{"formula": "HfNi5Ge (hafnium nickel germanide)", "sg": "No. 123", "xc": "r²SCAN", "absolute value of eQV_zz/h at the germanium nucleus [MHz]": 15.7, "highest Ge NQR frequency [MHz]": 2.61}
{"formula": "RhCuZnIn intermetallic", "sg": "No. 216", "xc": "r²SCAN", "bulk modulus B [GPa]": 148}
{"formula": "Ba2C2At", "sg": "C2/c", "xc": "r2SCAN+rVV10", "EFG V_zz (Ba) [×10²¹ V/m²]": -5.95, "η_Q(Ba)": 0.07, "absolute value of eQV_zz/h at the barium nucleus [MHz]": 34.0, "highest Ba NQR frequency [MHz]": 17.0, "EFG V_zz (C) [×10²¹ V/m²]": -6.29, "η_Q(C)": 0.06}
{"formula": "Cs3MnI5 (cesium manganese iodide)", "sg": "No. 140", "xc": "r2SCAN+U+rVV10", "∂E_g/∂p [meV/GPa]": -140, "calculated band gap volume deformation potential [eV]": 1.60, "calculated slope of the minimum direct gap vs. ln(V/V_0) [eV]": 1.60, "relative change in magnetic moment per unit volumetric strain, (dM/M)/(dV/V)": 0.00, "K [GPa]": 11.4}
{"formula": "RbYS4 (rubidium yttrium sulfide)", "sg": "No. 125", "xc": "r²SCAN", "EFG V_zz (Rb) [×10²¹ V/m²]": -4.85, "η_Q(Rb)": 0.00, "absolute value of eQV_zz/h at the rubidium nucleus [MHz]": 15.7, "highest Rb NQR frequency [MHz]": 7.83, "EFG V_zz (Y) [×10²¹ V/m²]": 1.99, "η_Q(Y)": 0.00}
{"formula": "Y2InSi2", "sg": "P4/mbm", "xc": "r²SCAN", "Fermi-level DOS projected onto Y 4d orbitals (per eV per Y atom)": 0.38, "Fermi-level DOS projected onto In 5s orbitals (per eV per In atom)": 0.18, "Fermi-level DOS projected onto In 5p orbitals (per eV per In atom)": 0.13, "Fermi-level DOS projected onto Si 3p orbitals (per eV per Si atom)": 0.14}
{"formula": "LaNb2Ir2", "sg": "I4/mmm", "xc": "r²SCAN", "calculated band gap [eV]": 0.00}
{"formula": "WRu4Ga3 intermetallic", "sg": "No. 166", "xc": "r²SCAN", "unscreened plasma energy of the conduction electrons [eV]": 3.48, "minimum unscreened plasma energy over polarizations [eV]": 2.92, "lowest plasmon energy [eV]": 22.02, "percentage of solar radiation absorbed by an opaque slab [%]": 48, "visible light transmission (VLT) through a 10 nm film [%]": 16, "spectral width of the hyperbolic regime [eV]": 0.00}
{"formula": "HfTa2Ga4", "sg": "I4/mmm", "xc": "r²SCAN", "average volume per atom [Å³ per atom]": 16.8}
{"formula": "CeNiBr6 (cerium nickel bromide)", "sg": "No. 162", "xc": "r2SCAN+U+rVV10", "magnetic moment per atom [Bohr magnetons per atom]": 0.00}
{"formula": "Mg3AuBi intermetallic", "sg": "No. 11", "xc": "r²SCAN", "Fermi-level DOS projected onto Au 5d orbitals (per eV per Au atom)": 0.044, "Fermi-level DOS projected onto Bi 6s orbitals (per eV per Bi atom)": 0.021, "Fermi-level DOS projected onto Bi 6p orbitals (per eV per Bi atom)": 0.22}
{"formula": "Bi7Ru3O18", "sg": "Cm", "xc": "HSE", "calculated band gap [eV]": 1.26}